First-principles data

rhombohedral NiMnAl2O6 (space group R3) / r2SCAN+U / K_0: 233 GPa
TaPt5Zn (space group P4/mmm) / DFT-PBEsol / K_0: 222 GPa
tetragonal ordered NiGa0.5Al0.5 (space group P4/mmm) / DFT-PBEsol / K_0: 177 GPa
monoclinic BaAg8S5 (space group P21/m) / r2SCAN+rVV10 / K_0: 59 GPa
TiNbAl2 (space group I4/mmm) / DFT-r2SCAN / K_0: 138 GPa
cubic PtGeTe (space group P213) / r2SCAN+rVV10 / K_0: 127 GPa
cubic inverse perovskite Sr3GeO / r2SCAN+rVV10 / K_0: 53 GPa
monoclinic Ga7P7H3Cl3 (space group C2/m) / r2SCAN+rVV10 / K_0: 34 GPa
orthorhombic Hf5ZrZn6 (space group Cmmm) / DFT-r2SCAN / K_0: 124 GPa
orthorhombic LiPt8Cu15 (space group Fmmm) / DFT-r2SCAN / K_0: 190 GPa
trigonal Al4N5H3 (space group P3) / DFT-r2SCAN / K_0: 87 GPa
SiSe2 (space group C2/c) / r2SCAN+D4 / K_0: 22 GPa
trigonal Zr3C2 (space group P-3m1) / r2SCAN+rVV10 / K_0: 150 GPa
monoclinic NaSiSe2 (space group P2/c) / DFT-r2SCAN / K_0: 23 GPa
tetragonal Na4CaPd15 (space group P4/mmm) / DFT-r2SCAN / K_0: 110 GPa
Ti3B4Bi2 (space group Immm) / r2SCAN+rVV10 / K_0: 76 GPa
Al4Sb3As (space group I-42m) / r2SCAN+rVV10 / K_0: 62 GPa
Ti3AlSnB3 (space group P-6m2) / DFT-r2SCAN / K_0: 148 GPa
Hf9SbTe17 (space group P3m1) / DFT-r2SCAN / K_0: 21 GPa
NaYZr2N4 (space group R-3m) / DFT-PBEsol / K_0: 141 GPa
monoclinic LiB28N28 (space group P2/m) / r2SCAN+rVV10 / K_0: 148 GPa
orthorhombic NiCoCrNbO6 (space group Pna21) / r2SCAN+rVV10 / K_0: 178 GPa
Sb4Te7 (space group R-3m) / r2SCAN+D4 / K_0: 27 GPa
orthorhombic Ni6B5 (space group Cmcm) / DFT-r2SCAN / K_0: 267 GPa
hexagonal Zr2NiP2 (space group P63/mmc) / DFT-r2SCAN / K_0: 168 GPa
tetragonal ordered In0.5Ga0.5N (space group P-4m2) / DFT-r2SCAN / K_0: 165 GPa
orthorhombic TiAl2Ge (space group Pmma) / DFT-r2SCAN / K_0: 108 GPa
monoclinic Y(AsF6)(BF4)2 (space group P21/m) / DFT-r2SCAN / K_0: 45 GPa
VRu3 (space group P-3m1) / DFT-r2SCAN / K_0: 285 GPa
tetragonal Nb3Ga2 (space group P4/mbm) / DFT-r2SCAN / K_0: 179 GPa
triclinic WTe2SO12 (space group P-1) / r2SCAN+D4 / K_0: 47 GPa
orthorhombic CuMg4O5 (space group Pnnm) / r2SCAN+U / K_0: 160 GPa